DFT results

## orthorhombic calcium molybdenum oxide (Ca2MoO4) (space group Pbca), (010) surface plane, against: GaN
band alignment (HSE06, as a correction to r²SCAN) results
barrier height for electron injection from GaN (HSE06): 0.71 eV
HSE06 hole injection barrier from GaN: -2.18 eV
lowest carrier injection barrier from GaN calculated with the HSE06 hybrid functional: -2.18 eV

## β-LaSc3(BO3)4(10-11) surface (space group R32)
band alignment (HSE06, as a correction to r²SCAN) results
barrier height for electron injection from GaN (HSE06): 1.88 eV
HSE06 hole injection barrier from GaN: 1.31 eV
HSE06 barrier min(Φ_e, Φ_h) for injection from GaN at the most stable surface: 1.31 eV